DFT results

ZrTi<sub>3</sub>C<sub>2</sub>Se<sub>2</sub> (P3m1) by LDA (remark: doubtful: it includes the strain energy of another functional's geometry) => enthalpy of formation -1.22 eV/atom